wurtzite aluminum nitride, complex of Sc at the Al position and a N vacancy defect (Sc_Al–Vac_N), charge +2, spin 1/2, about Cs symmetry, nucleus: Al with 4 N at 1.86 to 1.91 Å, 6.17 Å from the atom with the most spin, mean of 2 alike by HSE06 => e²qQ/h of ²⁷Al -3.53 MHz, quadrupole asymmetry parameter 0.86, spin density integrated over the atom's Voronoi cell 0.003 electrons, Ns↑ − Ns↓ in the atom's PAW sphere 0.001 electrons, p contribution to the site's PAW-sphere spin magnetisation 0.001 electrons, d contribution to the site's PAW-sphere spin magnetisation 0.001 electrons
α-Al2O3 (space group R-3c), Ca on Al's site next to Si on Al's site, charge +1, spin 1/2, about C1 symmetry, nucleus: Al with 6 O at 1.85 to 1.99 Å, 1.87 Å from the atom with the most spin by DD-PBE0 on HSE06 geometries => e²qQ/h of ²⁷Al -1.36 MHz, spin density integrated over the atom's Voronoi cell -0.005 electrons